Calculated properties

- near-interface N dangling bond with three Ga back bonds for SiO2 on polar-oriented GaN, 0.9 Å into the GaN from interface 2, the N face, (000-1), of GaN against SiO2, total charge 0, reaction: N• + H2 → N-H + H: HSE (remark: one path at one site in one model; a higher saddle may be missing; not checked against measurements) energy of the transition state relative to the neutral dangling bond alone and H2 in the gas 1.12 eV